Calculated properties

| compound | space group | case | method | remark | result |
|---|---|---|---|---|---|
| BiU2O2 | I4/mmm | - | r2SCAN | - | cohesion energy 6.22 eV per atom; N(E<sub>F</sub>) 0.68 per eV per atom; bare Sommerfeld coefficient 8.00 mJ/(mol K²); density 11.66 g/cm³ |
| CrRh | Cmmm | - | r2SCAN + SOC | - | Cr orbital moment for magnetization along the b axis 0.002 μ_B; orbital moment of Cr for a-axis magnetisation 0.001 μ_B |
| cristobalite-type BAsO<sub>4</sub> | - | As<sub>i</sub> center | r2SCAN with HSE06 band edges | - | ε(+5/+3) − E<sub>v</sub> 0.29 eV |
| SmAuSn | P6<sub>3</sub>mc | - | r2SCAN | - | zz component of the Au electric-field-gradient tensor in its principal axis system 5.70 ×10²¹ V/m²; η<sub>Q</sub>(Au) 0.00; absolute value of the nuclear quadrupole coupling constant of gold 75.4 MHz; highest nuclear quadrupole resonance frequency of gold 37.7 MHz |
| ordered Ga<sub>0.2</sub>Al<sub>0.8</sub>P | Imm2 | Al<sub>i</sub> center | r2SCAN with HSE06 band edges | further charges may be stable | ε(+3/+1) − E<sub>v</sub> 0.85 eV; E<sub>c</sub> − ε(+3/+1) 1.43 eV |
| Hf<sub>5</sub>Sn<sub>3</sub> | P6<sub>3</sub>/mcm | - | MS2 | - | formation enthalpy -0.5 eV per atom |
| Mo<sub>7</sub>Mn | R-3m | - | r2SCAN + SOC | - | orbital moment per Mn atom (M ∥ c) 0.031 μ_B; orbital moment of Mn for a-axis magnetisation 0.019 μ_B |
| Zn<sub>2</sub>BeO<sub>3</sub> | Imm2 | O<sub>i</sub> center | HSE06 | - | acceptor ionization energy (0/-1) 2.79 eV; E<sub>c</sub> − ε(0/-1) 0.78 eV; ε(-1/-2) − E<sub>v</sub> 2.86 eV; E<sub>c</sub> − ε(-1/-2) 0.71 eV |